crystal  symmetry  case  method  remark  result
TaNbVN3  P3m1  C substituting for N (next to 3 Nb and 3 Ta), 16.7% C  revTPSS  -  reflectance at 589 nm 47.84 %; refractive index at 589 nm 4.490; extinction coefficient at 589 nm 2.071; refractive index at 193 nm 2.387; extinction coefficient at 193 nm 2.496
Ag<sub>2</sub>O<sub>7</sub>P<sub>2</sub>  C2/m, #12  neutral vacant oxygen site (Va<sub>O</sub>) (site 2 of 3), 33-atom cell, from the pure elements  mBEEF  doubtful: it includes the strain energy of another functional's geometry  formation energy 3.1 eV
MAX-phase CGaMo<sub>2</sub>  -  boron atom occupying a carbon lattice site (B<sub>C</sub>), 1 in 8  r²SCAN  -  density of states within about 0.4 eV of the Fermi level 0.540 states/eV per atom
Ni<sub>4</sub>O<sub>5</sub>Zn  -  slab cut parallel to the (001) plane, about 7 Å thick ({110} on the underlying cubic axes), with Co for the outermost Ni  GGA-PBEsol  -  density of states within about 0.2 eV of the Fermi level 1.018 states/eV per atom; spin polarisation near the Fermi level -64.42 %; largest spin moment on one atom 2.271 μB